Mo2S2SeTe [P3m1]
functional: PET-MAD-S 1.6+D3(BJ) (machine-learned potential)
remark: without LO-TO splitting
ω_max(Γ): 418 cm^-1